Calculations on cubic MgCr2Se4 (No. 227) with r2SCAN yield a bulk modulus of 72 GPa.

Calculations on monoclinic ScSbS3 (No. 11) with HSE06+D3 yield a formation energy of -1.2 eV/atom.

Calculations on the (310) face of cubic Sc3AlN (No. 221) with r2SCAN yield a surface energy of 1.9 J/m2.

With r2SCAN, we obtain for cubic ZnMnCr4S8 (No. 216) a largest atomic moment of 4.07 μB, a magnetisation of 0.32 T and a lead of parallel spins over the best other order of -2.8 meV per magnetic atom.

With r2SCAN, we obtain for orthorhombic LiNiZn3 (No. 63) a shear modulus of 42 GPa and a Young's modulus of 111 GPa.

With r2SCAN, we obtain for orthorhombic Hf4PdCu (No. 65) a formation energy of -0.3 eV/atom.

Calculations on tetragonal Ba3CoO5 (No. 130) with HSE06 yield a computed least direct gap of 2.16 eV and a computed band gap with spin-orbit coupling of 2.15 eV.

Calculations on CoPdSn4 (P4/mmm) with r2SCAN, with independent particles yield a film's extinction coefficient k at 193 nm of 2.27, a film's refractive index n at 193 nm of 1.01 and a thickness for an optical density of 3 at 193 nm of 50 nm.

With r2SCAN, we obtain for tetragonal Sc3MgIn4 (No. 139) a formation energy of -0.5 eV/atom.

With r2SCAN, we obtain for NaGd4S5 (R-3m) (temperature: 300) a share of the heat-carrying phonons' scattering that is by four-phonon collisions at 300 K by the Boltzmann equation in r2SCAN of 19.2 % and a free path beyond which half of the heat is carried at 300 K by the Boltzmann equation in r2SCAN of 66.7 nm.

With r2SCAN+rVV10, we obtain for the (10-10) face of hexagonal SrIn2As2 (No. 194) a surface energy of 0.8 J/m2.

With r2SCAN, we obtain for rhombohedral Li5Tl2 (No. 166) a net magnetic moment of 0.0 μB/atom.

Calculations on Sc2SiTe (I41/amd) (temperature: 300, grain: 20) with HSE06 (remark: without scattering by electrons; metallic, and in good metals electrons carry most of the heat; the lattice part leaves out scattering by electrons, so may be too high) yield a lattice thermal conductivity in its best direction at 300 K by the Boltzmann equation in HSE06 of 12.70 W/(m K), a mean lattice thermal conductivity with one isotope of each element at 300 K by the Boltzmann equation in HSE06 of 10.94 W/(m K), a lattice thermal conductivity along a at 300 K by the Boltzmann equation in HSE06 of 12.70 W/(m K), a lattice thermal conductivity along b at 300 K by the Boltzmann equation in HSE06 of 12.70 W/(m K) and a lattice thermal conductivity along c at 300 K by the Boltzmann equation in HSE06 of 6.57 W/(m K).

With r2SCAN+rVV10, we obtain for orthorhombic NaZn2AlS4 (No. 31) a shear modulus of 22 GPa and a Young's modulus of 59 GPa.

Calculations on tetragonal CuGa3As2Te2 (No. 115) with r2SCAN yield a lattice thermal conductivity in its best direction at 300 K by the Boltzmann equation in r2SCAN of 15.22 W/(m K).

Calculations on trigonal La4P2Br3 (No. 164) with vdW-DF-cx yield a density of 5.37 g/cm³, an energy above competing phases of 7 meV/atom and a states at Fermi level of 0.44 per eV per atom.

With r2SCAN+rVV10, we obtain for CaAgBi (P63mc) a net magnetic moment of 0.0 μB/atom.

With r2SCAN, we obtain for orthorhombic Pt3Cu4Zn (No. 71) a density of 14.23 g/cm³, an energy above competing phases of 25 meV/atom, a cohesive energy of 4.52 eV/atom and a states at Fermi level of 0.33 per eV per atom.

With r2SCAN+rVV10, we obtain for the (12-31) surface of Co4Ni3 (P63/m) a surface energy of 2.8 J/m2.

With r2SCAN+U, we obtain for Ba2MgCoV2F14 (C2/c) a computed band gap of 1.8 eV.

Calculations on Co5Ni (P-62m) with r2SCAN yield a largest atomic moment of 1.91 μB, a magnetisation of 1.74 T, a size of the spin polarisation at Fermi level of 69 % and a lead of parallel spins over the best other order of 145 meV per magnetic atom.

Calculations on tetragonal TbCoSi3 (No. 107) with r2SCAN yield a plasma energy in r2SCAN of 4.08 eV, a resistivity at 300 K of a square wire 8 nm wide in r2SCAN of 37.1 μΩ cm, a phonon-limited resistivity at 77 K by Ziman's formula of 2.35 μΩ cm, a Drude lifetime of the electrons at 300 K in r2SCAN of 13.3 fs, a rise of the phonon-limited resistivity with temperature at 300 K in r2SCAN of 0.400 % per K and a ratio of the highest to the lowest resistivity by direction in r2SCAN of 1.36.

With HSE06, we obtain for cubic K4MgI6 (No. 229) a computed least direct gap of 4.63 eV and a computed band gap with spin-orbit coupling of 4.25 eV.

Calculations on cubic Na3Pt4Ge4 (No. 217) with r2SCAN yield a phonon-limited resistivity at 300 K of 27 μΩ cm.

With anisotropic Eliashberg theory in r2SCAN, we obtain for orthorhombic Ti3GaO (No. 63) a superconducting temperature by anisotropic Eliashberg theory in r2SCAN, with any correction for spin-orbit coupling of 3.2 K.

Calculations on trigonal Ni3Be2Si (No. 164) with PBEsol yield a shear modulus of 75 GPa and a Young's modulus of 200 GPa.

With HSE06, we obtain for monoclinic Nd2Te4O11 (No. 15) a density of 6.07 g/cm³ and an energy above competing phases of -11 meV/atom.

With derived from AMSET without the carriers' screening of phonons (r2SCAN's bands fitted to HSE06's, with spin-orbit coupling), and from the phonons' Boltzmann equation (r2SCAN), we obtain for tetragonal Zn2PI (No. 122) a peak figure of merit with holes at 900 K for the lattice scaled from 300 K of 1.012.

With r2SCAN with the coupling to phonons, we obtain for rhombohedral Zr8C4N (No. 166) a Sommerfeld coefficient γ in r2SCAN, with any correction for spin-orbit coupling of 10.35 mJ/(mol K²).

With r2SCAN, we obtain for the (118) face of tetragonal W3Mo4 (No. 139) a surface energy of 3.5 J/m2.

Calculations on tetragonal Hf3ZrO8 (No. 121) with DD-r2SCANH with spin-orbit coupling yield a computed band gap of 6.9 eV.

With Meep, on r2SCAN+U with the gap of HSE06, we obtain for orthorhombic SrCu2O3 (No. 65) a wire-grid extinction ratio at 193 nm of 12.5 dB and a wire-grid transmittance at 193 nm of 42 %.